Computed values

Task: estimate the DFT-LDA result for a film with its surfaces parallel to the (001) planes of Ge1 Mn1 Y1 (thickness: approx. 14 Å, indexing: ordered cell).
Answer: electron work function 3.08 eV

Q: What does HISS give for a film with its surfaces parallel to the (110) planes of Fe2 Ge1 (approx. thickness 11 Å, Co instead of the outermost Fe)?
A: The calculated VBM–CBM gap is 0.00 eV.